Computed values

formula & symmetry & case & method & result \\
\hline
C$_{2}$GaMo$_{4}$Ni & P-6m2, No. 187 & using the V$_{4}$NiGaC$_{2}$ cell parameters & DFT-r2SCAN & reflectance at 589 nm 56.16 %; refractive index at 589 nm 2.982; extinction coefficient at 589 nm 3.369; refractive index at 193 nm 2.087; extinction coefficient at 193 nm 2.364 \\
Ga$_{2}$HgMnSr & P4/mmm, No. 123 & - & DFT-PBEsol & reflectance at 589 nm 46.05 %; refractive index at 589 nm 4.077; extinction coefficient at 589 nm 2.110; refractive index at 193 nm 0.990; extinction coefficient at 193 nm 1.921 \\
HfO$_{10}$Ta$_{2}$W & P4, No. 75 & external pressure of 10 GPa & HSE06+BSE & reflectance at 589 nm 14.53 %; refractive index at 589 nm 2.232 \\
AuSbAs & P213 & at 4 GPa & DFT-PBEsol & reflectance at 589 nm 60.30 %; refractive index at 193 nm 1.127; extinction coefficient at 193 nm 2.104 \\
Al$_{4}$BN$_{2}$P$_{3}$ & I-4m2, No. 119 & - & DFT-r2SCAN & reflectance at 589 nm 24.04 %; refractive index at 589 nm 2.894; extinction coefficient at 589 nm 0.275; refractive index at 193 nm 2.584; extinction coefficient at 193 nm 2.453 \\
GeIn$_{4}$Se$_{8}$Sn & R3m, No. 160 & - & DFT-r2SCAN & reflectance at 589 nm 28.87 %; refractive index at 589 nm 3.143; extinction coefficient at 589 nm 0.716; refractive index at 193 nm 1.533; extinction coefficient at 193 nm 2.147 \\
F$_{3}$H$_{6}$MnO$_{3}$ & R3m, No. 160 & - & DFT-PBEsol & reflectance at 589 nm 4.045 %; refractive index at 589 nm 1.502; extinction coefficient at 589 nm 0.029; refractive index at 193 nm 1.467; extinction coefficient at 193 nm 0.258 \\
GaNb$_{6}$Ni & Pm-3, No. 200 & - & DFT-r2SCAN & reflectance at 589 nm 66.34 %; refractive index at 589 nm 3.113; extinction coefficient at 589 nm 4.481; refractive index at 193 nm 1.655; extinction coefficient at 193 nm 2.710 \\